DFT results

Formula	Space group	System	Method	Remark	Result
H2AlI5	P1	-	r2SCAN+D4	-	V/N 35.6 Å³/atom
KLiSeO₄	No. 216	-	MN15-L	-	average electron effective mass 0.92 m0
ordered Mg₀.₅Zn₀.₅O	No. 187	pressurized to 1.5 GPa	PET-OMat-S (machine-learned potential)	-	lattice thermal conductivity at room temperature, averaged over x, y and z 25.75 W/(m·K); phonon thermal conductivity κph in the plane normal to c at room temperature 20.62 W/(m·K); lattice contribution to the c-axis thermal conductivity at room temperature 36.02 W/(m·K); mean κ_lat of the monoisotopic crystal at room temperature 26.72 W/(m·K)
Fe₂CoMn₃	No. 10	-	DFT-r2SCAN	not the ground state; doubtful	average of the 12 shortest interatomic distances from the Mn site 2.430 Å
KRhTe₂	No. 166	-	TM	-	ΔEf -0.65 eV/atom
SnGe₂Pb₂	No. 44	-	PET-MAD-S 1.6 (machine-learned potential)	-	ΔEf 0.17 eV/atom
Ta₈Au	No. 139	-	DFT-HSE06	-	D(E) averaged from about 0.2 eV below to about 0.2 eV above EF 0.566 states/eV per atom
α-tantalum hemicarbide	-	-	LAK	-	D(E) averaged from about 0.2 eV below to about 0.2 eV above EF 0.214 states/eV per atom; mean Fermi velocity ⟨vF⟩ 5.501 10⁵ m/s
Cs₂HgGeSe₄	No. 121	-	SCAN+rVV10	-	harmonic mean of the directional hole effective masses 0.706 m0
Hf₃Cu	No. 123	-	DFT-PBEsol	without LO-TO splitting	highest-frequency Γ mode without LO–TO splitting 161 cm⁻¹
Na₃TaSe₄	No. 121	-	MS-PBEl	-	ΔEf -0.99 eV/atom
sulvanite-type copper vanadium telluride	No. 215	-	DFT-PBEsol	-	lowest optical phonon frequency at Γ (imaginary shown as negative) 61.37 cm⁻¹; lattice thermal conductivity at room temperature, averaged over x, y and z 6.150 W/(m·K); mean κ_lat of the monoisotopic crystal at room temperature 6.276 W/(m·K)
GeF4	I-43m	at 2 GPa	MACE-MPA-0+D3(BJ) (machine-learned potential)	without LO-TO splitting	highest-frequency Γ mode without LO–TO splitting 687 cm⁻¹
Ta₂RuNiSn₂	No. 122	-	r2SCAN+rVV10	-	ΔEf -0.29 eV/atom
Mg3Be2CdTe6	Cm	-	DFT-r2SCAN	-	average electron effective mass 0.20 m0
BaAg₅	No. 216	-	DFT-HSE06	without LO-TO splitting	highest-frequency Γ mode without LO–TO splitting 179 cm⁻¹